Simulation summary

## hydroxylated wurtzite ZnO(0001), with 5.6 bridging OH per nm², N atom (in C8H21N2Sn; bonded to 2 C and Sn, and to Zn of the surface; one of 2 alike) of the adsorbed product of the step O-H* + Sn(tBu)(NMe2)3 → O-Sn(tBu)(NMe2)2* + HNMe2, coverage 0.92 per nm²
r2SCAN on r2SCAN+rVV10 geometries results
remark: the slab has an unscreened polarization field; the product may have lower forms
atoms-in-molecules (AIM) charge on N in the ground state: -1.24 e
final-state partial charge on N from Bader analysis, including the charge of the core hole: -1.19 e
adsorbate Bader electron gain in the core-hole state (overstates charge transfer): 0.28

## amorphous HfO2 surface at a coverage of 6.7 OH per nm², surface O atom (bonded to Hf, and to W of the adsorbate; 0.1 Å above the adsorbate-free surface's top heavy atom) beside reacted WCl6 (split into Cl5W (on Hf and O) and Cl (on Hf)), adsorption density 0.84 nm⁻²
r2SCAN on r2SCAN+rVV10 geometries results
remark: one small patch, and a learned potential made the glass; other products may be lower
atoms-in-molecules (AIM) charge on O in the ground state: -0.93 e

## the reaction HCOOH* → CHOH* + O* on Ru(10-15) precovered with 5.9 C2H5 per nm², 1.35 nm² cell
harmonic transition-state theory on rev-vdW-DF2 results
remark: this method missed its lab check on clean surfaces' barriers; the layer rearranges into a higher form than its reference, and a lower one may exist; the layer has a lower arrangement that the search missed; the search may have missed a lower arrangement of the layer
decadic logarithm of the forward rate coefficient in s⁻¹ at 200 °C: 1.7
decadic logarithm of the forward rate coefficient in s⁻¹ at 300 °C: 3.6
decadic logarithm of the forward rate coefficient in s⁻¹ at 400 °C: 4.9

## Al3Ti (titanium trialuminide) in I4/mmm, free-standing 0.69 nm thick (112) film, D0_22, 3 atomic layers thick, T = 300 K, transport along [1-10]
r2SCAN results
remark: not checked against measurements; magnetic here, unlike the bulk, perhaps spuriously; functionals differ widely on its moments
electrical conductivity normalized to the bulk value for the same constant relaxation time: 0.371

## Os on Pd's site in free-standing monolayer PdSe2 (pentagonal)
r2SCAN+rVV10 results
remark: a lower bound, as the guest's own compounds aren't counted; not checked against measurements
E_f(q = 0), Se-rich, μ_Os = μ(hcp Os): 2.30 eV
E_f(q = 0), Pd-rich, μ_Os = μ(hcp Os): 2.81 eV

## vacancy-compensated Sc-doped zinc-blende Zn0.67Mg0.33O (Sc on 8.33% and vacancies on 4.17% of cation sites), stress-free, Zn26Mg16Sc4O48 SQS supercell, one configuration
r2SCAN+rVV10 results
remark: not checked against measurements
energy referenced to the wurtzite polymorph: 61.6 meV per formula unit

## nitrogen-doped polar orthorhombic HfO2 (space group Pca2_1), N on 3.12% of anion sites, compensating V_O on 1.56% of O sites, (001)-oriented layer strained 0% along both in-plane axes, Hf32O61N2 cell
r2SCAN results
remark: not checked against measurements
unit-cell dimension a: 5.242 Å
b lattice parameter: 5.032 Å
lattice constant c: 5.077 Å

## an adatom of F on free-standing monolayer MoS2 (2H) under 2% biaxial tension
HSE06 results
remark: not checked against measurements
E^f[D^0] with F2(g) as the reservoir: -0.29 eV

## Si in Fd-3m, interstitial Ge at the 90° Shockley partial, Burgers vector 1/6⟨112⟩, line along ⟨110⟩, glide plane (111), core structure: glide set, with the double-period reconstruction, one defect per 15.4 Å of line
r2SCAN results
nearest-neighbor distance of Ge at the dislocation core, charge state 0: 2.40 Å
Löwdin atomic charge of Ge at the dislocation core (defect charge state 0): -0.07 e
distance of the lowest-energy site from the dislocation core centre, charge state 0: 2.8 Å
excess Voronoi volume of its most stable site in the clean dislocation core, for charge state 0: 3.5 %

## Si dangling bond (backed by three O) with added O near the interface of SiO2 on Si0.75Ge0.25(110) strained to Si, distance from interface 2 into the amorphous SiO2: 4.3 Å
r2SCAN results
remark: one site in one model; the site was built around H, so may be tight; a lower structure may be missing; not checked against measurements
binding energy (BE) relative to gas-phase atomic O (E_F − E_VBM = 0 in Si0.75Ge0.25, positive means bound): 5.47 eV
binding energy relative to an isolated O atom with the Fermi level at midgap of Si0.75Ge0.25 (positive = bound): 6.02 eV
energy gain on capture of a neutral O atom from vacuum (Fermi level at the Si0.75Ge0.25 conduction-band minimum, positive if exothermic): 6.31 eV

## corundum (alumina), zinc dopant on an aluminum site neighboring a zirconium dopant on an aluminum site, charge -1, spin 1/2, about C1 symmetry, nucleus: O with 3 Al at 1.82 to 1.94 Å and 1 Zr at 2.09 Å, 2.09 Å from the atom with the most spin
r2SCAN on HSE06 geometries results
¹⁷O nuclear quadrupole coupling e²Qq/h: -2.65 MHz
N↑ − N↓ in the atom's Voronoi cell: 0.062 electrons

## α-cristobalite SiO2(101) with 4.9 single silanols per nm², reaction O-ZnMe* + O3 → O-Zn(OOOMe)* (oxidant's insertion; following O-H* + ZnMe2 → O-ZnMe* + CH4; the grafted Zn is bonded to one O of the surface), 1.63 nm² cell
transition-state theory on r2SCAN+rVV10 results
remark: not checked against measurements; a spin crossing wasn't calculated; its electronic state is in doubt; one determinant describes ozone poorly; the surface has already gained unpaired spins
common logarithm of the rate constant in s⁻¹ for the adsorbed reactant to cross the barrier at 100 °C: 9.9
common logarithm of the rate constant in s⁻¹ for the adsorbed reactant to cross the barrier at 200 °C: 10.4
common logarithm of the rate constant in s⁻¹ for the adsorbed reactant to cross the barrier at 300 °C: 10.7
common logarithm of the rate constant in s⁻¹ for the adsorbed reactant to cross the barrier at 400 °C: 10.9